(0001) face of β-Si3N4 carrying 6.0 NH2 and 6.0 NH groups per nm², with 5.3 HCl per nm² added, one impact of a neutral 25 eV Ar atom, incident along the normal, on a line that passes 1.56 Å from Cl 2.5 Å above the top and 0.60 Å from H 0.7 Å above the top, slab at 0 K, depths below the host's highest atom, negative above it
functional: r2SCAN molecular dynamics
remark: one trajectory, not a mean
kinetic energy of the projectile (at 426.2 fs): 1.32 eV

Si(100)-(2×1), with one H on each dimer atom, after adding 5.1 HCl per nm², one impact of a neutral 25 eV Ar atom, incident along the normal, aimed at a point 0.1 Å from the highest Si atom, on a line that passes 1.65 Å from Cl 1.1 Å above the top and 0.10 Å from Si at the top, slab at 0 K, depths below the host's highest atom, negative above it
functional: r2SCAN molecular dynamics
remark: one trajectory, not a mean
kinetic energy of the projectile (at 1.2 fs): 25.01 eV
kinetic energy of the projectile (at 7.1 fs): 24.90 eV
kinetic energy of the projectile (at 13 fs): 23.99 eV
kinetic energy of the projectile (at 19 fs): 20.34 eV
kinetic energy of the projectile (at 26.9 fs): 11.18 eV
kinetic energy of the projectile (at 31.5 fs): 4.76 eV

bare m-HfO2(-111) surface, one impact of a neutral 50 eV Kr atom, incident normal to the surface, aimed at a point 0.1 Å from the highest Hf atom, on a line 1.69 Å from O at the top and 0.10 Å from Hf 0.9 Å under the top, slab at 0 K, depths below the host's highest atom, with negative values above it
functional: r2SCAN molecular dynamics
remark: one trajectory, not a mean
kinetic energy of the projectile (at 1.2 fs): 50.03 eV
kinetic energy of the projectile (at 7.3 fs): 50.05 eV
kinetic energy of the projectile (at 13.3 fs): 49.94 eV
kinetic energy of the projectile (at 19.4 fs): 48.85 eV
kinetic energy of the projectile (at 25.7 fs): 40.64 eV
kinetic energy of the projectile (at 33.2 fs): 3.43 eV

α-quartz SiO2(0001) with 9.7 geminal silanols per nm² and an OH-for-F exchange density of 6.3 nm⁻², one impact of a neutral 50 eV Ar atom, incidence angle 0°, b = 0.42 Å from the topmost F and b = 1.70 Å from H 0.1 Å below the top, T_slab = 0 K, depth below the uppermost host atom, negative above
functional: r2SCAN molecular dynamics
remark: the total energy wasn't well conserved; one trajectory, not a mean
kinetic energy of the projectile (at 0.8 fs): 50.01 eV
kinetic energy of the projectile (at 5 fs): 49.85 eV
kinetic energy of the projectile (at 9.2 fs): 48.00 eV
kinetic energy of the projectile (at 13.5 fs): 36.20 eV
kinetic energy of the projectile (at 16.2 fs): 23.31 eV
kinetic energy of the projectile (at 20.2 fs): 11.96 eV